Computed values

We ran BEEF-vdW on paramontroseite VO2 (space group Pnma) and found that its net magnetic moment is 0.33 μB per atom. When orthorhombic scandium gallium indium nitride (Sc3GaInN5) (space group Imm2) is calculated with HSE06 hybrid DFT, the theoretical smallest direct gap is 2.244 eV. We ran DFT (PBEsol) on Ta2NbC2Si (space group I4mm) and found that its volume is 13.8 Å³ per atom. We ran DFT (PBEsol) on BeZn3STe3 (space group R3m) and found that its lowest optical phonon at the zone centre (negative if imaginary) is 60.30 cm⁻¹.